tetragonal SnGe$_3$Si$_6$ [No. 119] was studied in PET-MAD-S 1.6 (machine-learned potential), where its volume per atom equals 22 Å³ per atom.
Within r2SCAN+rVV10, orthorhombic W$_2$GeP [No. 35] is found to have a volume per atom of 14 Å³ per atom.
trigonal Zn$_2$SeTe [No. 156] was studied in HISS+SOC, where its volume per atom equals 26 Å³ per atom.
Within r²SCAN, Ga4C3 [R-3m] (+0.8% biaxial strain in the (0001) plane) is found to have a volume per atom of 12 Å³ per atom.
Within optB88-vdW, MoW3 [Immm] is found to have a volume per atom of 16 Å³ per atom.
orthorhombic MgZn$_4$SeTe$_4$ [No. 44] (uniaxially strained by +2.4% along [001]) was studied in r²SCAN, where its volume per atom equals 29 Å³ per atom.
tetragonal Mg$_4$GeSe$_5$ [No. 87] (+1% (001) biaxial strain) was studied in r²SCAN, where its volume per atom equals 21 Å³ per atom.
Within LDA, cubic ZrNi$_4$Ag [No. 216] (+1.2% (001) biaxial strain) is found to have a volume per atom of 13 Å³ per atom.